Calculated properties

the gas-phase abstraction Rh(MeCp)(chd) + Br → Rh(cyclo[CH2CHCHCHCHCH])(MeCp) + HBr, chd: 1,3-cyclohexadiene / ωB97M-V//ωB97X-D3(BJ) (remark: this method missed its lab check on activation energies) / doublet TS enthalpy relative to isolated reactants (T = 298 K) -9.2 kJ mol⁻¹
amorphous 3:1:1 indium-gallium-zinc oxide, O atom (bonded to 3 In; 3.64 Å from the defect) at an O vacancy (charge +2; the missing O was bonded to 2 In and 2 Zn; nearest metals Zn at 2.2 Å, In at 2.5 Å, Zn at 2.6 Å, In at 2.7 Å and Zn at 3.6 Å) / LAK on r2SCAN geometries (remark: such values missed their lab check; a learned potential made the glass) / nuclear quadrupole coupling constant C_Q of ¹⁷O 5.54 MHz
aqueous oxidation of a corner SiF-Si linkage in an H-terminated 10-atom Si cluster that represents the (111) surface, by H2O2 in the presence of HF, microsolvated by 3 additional waters, 1 M etchant with its components preassociated, oxidation via a stepwise route / ωB97M-V/SMD//B3LYP-D4 (remark: this method missed its lab check) / gas-phase electronic contribution to the activation free energy at 25 °C 23.3 kJ mol⁻¹ / solvation part of ΔG_act (continuum model, T = 25 °C) 3.6 kJ mol⁻¹ / ΔZPE term of the free-energy barrier ΔG‡ at 25 °C -0.1 kJ mol⁻¹ / thermal enthalpy contribution to the Gibbs free energy of activation at 25 °C -1.2 kJ mol⁻¹ / −TΔ‡S (25 °C) 59.1 kJ mol⁻¹
adsorbed AlI3 on Al3Sc(111) (mixed Al/Sc termination, Cl precoverage 8.6 nm⁻²), in-plane cell area 1.16 nm² / rev-vdW-DF2 (remark: this method missed its lab check on clean surfaces) / adsorption energy E_ads (negative = bound) -0.73 eV
bare Ta(110) surface, ordered monolayer of the thiol C12H23F3S (R-SH → RS* + ½ H2, R = 12,12,12-trifluorododecyl), surface density 3.72 molecules per nm², 2 in each cell / rev-vdW-DF2 (remark: this kind of calculation missed its lab check; such changes were mostly too negative) / overlayer-induced change in work function ΔW -1.17 eV
hydroxylated α-Al2O3(0001) (5.1 terminal OH nm⁻², 5.1 bridging OH nm⁻²), reaction O-H* + SiH2Cl2 → O-SiH2Cl* + HCl (first ligand exchange), in-plane supercell area of 1.37 nm² / r2SCAN+rVV10 (remark: this method missed its lab check on barriers; the saddle covers only part of the step) / ΔE‡ from the start of the reaction path 0.22 eV / TS energy relative to isolated reactants -0.28 eV / ΔE‡_rev (from an intermediate) 0.50 eV / largest energy rise from any state to any later state along the reaction coordinate, including product desorption 0.22 eV
B4 ZnO, Ga–N defect pair (Ga_Zn–N_O), charge 0, Cs symmetry, local vibrational mode: the 3rd highest of 4, mainly a stretch of Zn-N / HSE06 at r2SCAN's lattice (remark: its lab check passed, but had no case like this; may lie within the host's longitudinal optical band) / harmonic frequency 610 cm-1
an N vacancy near the interface of SiO2 on GaN(1-100), 1.7 Å into the GaN from interface 1, at a site bonded to 4 Ga, Fermi level at the VBM of GaN, against N2 molecules / HSE06 (remark: one site in one model; not checked against measurements) / defect formation energy in charge state 0 3.56 eV / defect formation energy in charge state -2 10.81 eV / defect formation energy in charge state -3 15.32 eV
gas-phase abstraction Rh(C2H4)2(acac) + NH2 → Rh(CH3C(O)CHC(CH2)O)(C2H4)2 + NH3, acac: acetylacetonate / ωB97M-V//ωB97X-D3(BJ) (remark: this method missed its lab check on transition metals' reaction enthalpies) / Δ_rH(298 K) -51.3 kJ mol⁻¹ / reaction Gibbs energy Δ_rG at 100 °C and 1 bar -51.6 kJ mol⁻¹ / reaction Gibbs energy Δ_rG at 200 °C and 1 bar -52.0 kJ mol⁻¹ / reaction Gibbs energy Δ_rG at 300 °C and 1 bar -52.5 kJ mol⁻¹ / reaction Gibbs energy Δ_rG at 400 °C and 1 bar -53.0 kJ mol⁻¹
layered hexagonal (held flat) GaN with Ca on 33.3% of the cation sites and Nb on 16.7% of the cation sites, stress-free, one quasi-random Ga24Ca16Nb8N48 cell / r2SCAN+rVV10 (remark: not checked against measurements) / ΔE vs. wurtzite (B4) 117.1 meV per formula unit
a-InGaZnO4, O atom (bonded to 1 In, 1 Ga and 2 Zn; 3.64 Å from the defect) at an O vacancy with one H 2.3 Å away (charge +1; as H on metal; the missing O was bonded to 1 In, 1 Ga and 2 Zn; the metals nearest to the vacant site are Ga at 2.0 Å, Zn at 2.2 Å, Zn at 2.4 Å, In at 3.0 Å and Ga at 3.1 Å) / r2SCAN (remark: such values missed their lab check; a learned potential made the glass) / nuclear quadrupole coupling constant C_Q of ¹⁷O 3.13 MHz / asymmetry parameter η of the electric field gradient tensor 0.11
clean Mo(110) surface, C atom (bonded to H and 2 C, and to 3 Mo of the surface) of intact adsorbed Ru(EtCp)2, θ = 0.89 nm⁻² / RPBE ΔSCF on r2SCAN+rVV10 geometries (remark: its lab check passed, but had no case like this; partly dissociated, with a bond stretched by over 18%) / C 1s BE (vs. E_F, one-point calibration to experiment) 284.51 eV
amorphous In-Ga-Zn oxide (In:Ga:Zn = 1:3:2), O atom (bonded to 1 In and 2 Ga at 1.85 to 2.15 Å), defect-free, quenched sample 6 / r2SCAN with semicore states (remark: such values missed their lab check; a learned potential made the glass) / nuclear quadrupole coupling constant C_Q of ¹⁷O 4.91 MHz
the reaction SiH3N(CH3)2* → SiH2N(CH3)2* + H* on Si-terminated tetragonal WSi2(112) precovered with 6.4 Br per nm², 1.24 nm² cell / rev-vdW-DF2 (remark: this method missed its lab check on clean surfaces' barriers; the layer has a lower arrangement that the search missed; the surface itself rearranges; the layer rearranges into a higher form than its reference, and a lower one may exist; DFT didn't follow the whole path; it binds differently on the clean surface) / ΔE_a,app (covered − clean), with gas-phase reference states 1.54 eV
TaB2 (P6/mmm), O in an interstitial position, lowest-energy site, O coordinated by 2 B, O from H2O with H2 released / r2SCAN+rVV10 on rescaled r2SCAN geometries (remark: not checked against measurements; the real crystal is probably full of vacancies, unlike this ideal one) / E_sol (no ZPE) 3.91 eV / solution energy including r2SCAN zero-point energy 3.73 eV
Ge–Ge bond scission in GeH2(OH)-GeH3 (Ge cluster model) by aqueous OH⁻ in the presence of N(CH3)4⁺, explicit solvation by 3 extra waters, 1 molar etchant in preassociated form, associative channel / r2SCAN-D4/SMD//B3LYP-D4 (remark: this method missed its lab check) / Gibbs free energy change from the separated reactants to the product complex at 25 °C 7.4 kJ mol⁻¹
gaseous Co(O)H, name: hydridooxocobalt / binary-encounter-Bethe (BEB) theory on G0W0 levels//ωB97X-D3(BJ) (remark: not checked against measurements) / peak value of the total electron ionisation cross-section Q_ion 5.54 Å² / electron energy at the peak of the ionisation cross section 98 eV
SiO2 on a 4H-SiC(11-20) substrate, O atom (bonded to 2 Si at 1.63 Å with an angle of 131°; 2.2 Å from the defect's centre; 0.8 Å into the 4H-SiC from the interface) at a Si vacancy (charge -1; spin moment 1 μB; 2.2 Å into the 4H-SiC from the interface) in a stack / HSE06 ΔSCF (remark: atoms' shifts narrowly missed their lab check; one small model of the interface; the mean of any spin-split line; includes a wider rearrangement of the stack; atoms move off their sites) / O 1s chemical shift relative to the same atom in the absence of the defect -0.76 eV
Ir(CH2CHCH2)(CO)3 adsorbed on Ir(100) / optB88-vdW//rev-vdW-DF2 (remark: the same calculation in rev-vdW-DF2 missed its lab check) / adsorption energy E_ads (negative = bound) -5.00 eV / formation energy relative to Ir(s), CH4(g), H2O(g) and H2(g) 4.39 eV
α-AlF3(01-12) at its sixfold site, reaction Al(CH3)2* + F* → Al vacancy + AlF(CH3)2(g) at a top Al atom (originally bonded to 6 F), 1.92 nm² cell / HSE06-D3(BJ)//r2SCAN+rVV10 (remark: not checked against measurements) / energy cost of releasing the etch product from the surface into the gas phase 3.89 eV
PtF6 adsorbed on Pt(111) / optB88-vdW//rev-vdW-DF2 (remark: the same calculation in rev-vdW-DF2 missed its lab check on binding energies) / harmonic free energy of adsorption at 10 Pa and 200 °C -2.11 eV / harmonic free energy of adsorption at 10 Pa and 300 °C -1.85 eV / harmonic free energy of adsorption at 10 Pa and 400 °C -1.59 eV
Zr-doped InGaZnO4 (R3m, 4% of Zn sites, 4.9×10²⁰ cm⁻³), crystal with separate Ga and Zn layers, neutral dopants in a periodic supercell, undoped r2SCAN lattice parameters, without SOC / LAK on r2SCAN geometries (remark: the same calculation in HSE06 missed its lab check) / calculated band gap change of the undoped host at the same electron concentration in a jellium background 0.012 eV / absorption-edge blueshift for the pristine host with as many added electrons and a uniform compensating background 1.133 eV / electron optical mass in the jellium-doped pure host at equal carrier density 0.415 m0 / bare plasma frequency ω_p of the dopant-free host with equally many electrons in jellium 1.81 eV
the reaction Zn(C2H5)2* → Zn(C2H5)* + C2H5* on Rh(111) precovered with 5.0 C2H5 per nm², 1.01 nm² cell / rev-vdW-DF2 (remark: this method missed its lab check on clean surfaces' barriers; an adsorbed state may be short-lived; only a state on top of the layer, and a chemisorbed one may have been missed; the saddle has no imaginary mode on a rigid slab; getting through the layer probably has a higher barrier; the saddle is mainly another motion than the bond's breaking) / E_a from the adsorbed reactant 0.15 eV
interstitial indium near the interface between amorphous HfO2 and the underlying amorphous In3GaZn2O8, depth 0.7 Å in amorphous In3GaZn2O8 measured from interface 1, 5 O bonds in the +3 charge state, 1 Hf + 3 O + 1 Zn bonds in the +1 charge state / HSE06 (remark: one site in one model) / total spin moment in charge state +2 1 Bohr magnetons / distance from the In atom to its nearest bonded neighbor, O, in the +2 charge state 2.090 Å / net atomic charge on the In atom from IAO population analysis, charge state +2 0.78 e / Hirshfeld spin moment of the In atom carrying the most spin, charge state +2 0.38 Bohr magnetons
a-InGaO (In:Ga = 1:2), In atom (with a share of the trapped electrons; neighbours O at 2.09, 2.15, 2.16 and 2.45 Å; nearest metal Ga at 2.54 Å; 2.69 Å from the defect) at an O vacancy holding one H (charge -1; as H on metal; the missing O was bonded to 3 In and 1 Ga; nearest metals Ga at 1.8 Å, In at 2.2 Å, In at 2.4 Å, In at 2.7 Å and Ga at 2.8 Å) / r2SCAN (remark: a learned potential made the glass; metals trap two of the electrons, and in HSE06 such forms are almost never as stable as charge +1; includes a lasting rearrangement of the glass) / Δn_s in the atomic sphere relative to the same atom without the defect 0.19
Ru(0001) with a (2×2) O adlayer at quarter-monolayer coverage in hcp hollows, band of the antisymmetric Ru-O stretch of O bonded to three Ru and Ti (one mode per cell) at the reacting site after the step TiCl4 → TiCl3* + Cl*, in-plane cell area of 1.0 nm² / rev-vdW-DF2 (remark: not checked against measurements; the product may have lower forms) / infrared intensity I_⊥ (per cell, field perpendicular to the surface plane) 0.2 km/mol
zircon (ZrSiO4), La–N defect pair (La_Zr–N_O), charge 0, spin 1, about Cs symmetry, nucleus: O with 1 Si at 1.60 Å and 2 Zr at 2.14 to 2.27 Å, 2.69 Å from the atom with the most spin, mean of 2 alike / r2SCAN on HSE06 geometries (remark: the ground state is unsure; in a test radical the isotropic part was over 25% off the all-electron value) / a_iso(¹⁷O) -2.70 MHz / A_dip(¹⁷O) (A∥ = A_iso + 2A_dip) -3.60 MHz
reaction Ti(HCl)(NH2)CpCl* → Ti(NH2)CpCl* + HCl* on N/Ti-terminated TiN(100) / harmonic transition-state theory on r2SCAN+rVV10//rev-vdW-DF2 (remark: the same calculation in rev-vdW-DF2 missed its lab check on barriers; close to its periodic image, so may depend on the cell's size; a reactant or product has no intact minimum) / base-10 logarithm of the forward reaction rate constant in s⁻¹ at 200 °C 9.7 / base-10 logarithm of the forward reaction rate constant in s⁻¹ at 300 °C 10.3 / base-10 logarithm of the forward reaction rate constant in s⁻¹ at 400 °C 10.7
tungsten segregated at the Cu(111)∥C-terminated 3C-SiC(-1-1-1) coincidence interface, 1 solute per 0.72 nm², 13:9 surface unit cell match, twist angle 13.9°, SiC strain -1.4% and -1.4% / PBEsol (remark: the same calculation in r2SCAN missed its lab check; an idealized interface, with no sites tried inside the SiC) / free-surface minus interface segregation energy per solute atom (Rice-Wang, negative = embrittling), with the solute on the Cu fracture surface 0.85 eV
gas-phase formation of SiHCl(NH2)2 and HCl from SiHCl2NH2 and NH3 by protonolysis / r2SCAN-D4//ωB97X-D3(BJ) (remark: the same calculation in ωB97M-V missed its lab check on activation energies; the saddle lies below the separated products) / activation enthalpy at 298 K relative to the separated reactants on the singlet surface 5.5 kJ mol⁻¹
a-InZnO (In:Zn = 1:2), Zn atom (neighbours O at 1.92, 1.99 and 2.00 Å; H at 1.75 Å; nearest metal Zn at 3.02 Å; 1.75 Å from the defect) at an O vacancy holding two H (charge 0; as two H on metals; the missing O was bonded to 1 In and 3 Zn; nearest metals Zn at 1.9 Å, Zn at 2.0 Å, In at 2.1 Å, Zn at 2.7 Å and Zn at 2.9 Å) / r2SCAN (remark: not checked against measurements; a learned potential made the glass; with the core hole its sign may differ) / initial-state zinc 1s core-electron binding energy minus its mean value in the film without defects 0.95 eV / initial-state contribution to the Zn 1s binding energy shift, referenced to the same atom with no defect present 0.65 eV
a-Ga2O3, Ga atom (bonded to 5 O; 3.25 Å from the defect) at interstitial H (charge +1; as a hydroxyl; nearest metals Ga at 2.5 Å, Ga at 2.5 Å, Ga at 2.8 Å, Ga at 2.9 Å and Ga at 3.2 Å) / r2SCAN (remark: not checked against measurements; a learned potential made the glass; includes a lasting rearrangement of the glass; without the cell's charged background, about 0.2 eV higher per unit of positive charge; with the core hole its sign may differ) / initial-state gallium 1s core-electron binding energy minus its mean value in the film without defects 0.16 eV / initial-state contribution to the Ga 1s binding energy shift, referenced to the same atom with no defect present 0.00 eV